DFT results

* clean (111) surface of aluminum, surface Al atom (bonded to 9 Al, and to O of the adsorbate; 0.3 Å above the adsorbate-free surface's top heavy atom) beside intact adsorbed iPrOH, coverage 0.91 per nm²: r²SCAN ΔSCF on r²SCAN+rVV10 geometries (remark: its lab check passed, but had no case like this) Al 2p3/2 binding energy (referenced to the Fermi level, calibrated to one measured line) 73.22 eV, ΔEB(Al 2p3/2) relative to the substrate line 0.56 eV, Al 2p3/2 initial-state shift vs. the substrate line 0.54 eV, final-state (screening) contribution to the Al 2p3/2 binding energy shift from the substrate line 0.02 eV
* AlN(0001) with 3/4 ML of F (1 ML = one per top-layer Al atom), surface Al atom (bonded to 3 N, and to O of the adsorbate; 1.8 Å below the adsorbate-free surface's top heavy atom) beside intact adsorbed H2O, coverage 1.00 per nm²: HSE06 ΔSCF on r²SCAN+rVV10 geometries (remark: its lab check passed, but had no case like this; the slab has an unscreened polarization field; the slab's own field lowers the top's lines by roughly 0.55 eV against the substrate's; its calibration, in a metal, may not carry over; a bond of the surface opens) Al 2p3/2 BE (vs. E_vac of the adsorbate-free surface, one-point calibration to experiment) 80.36 eV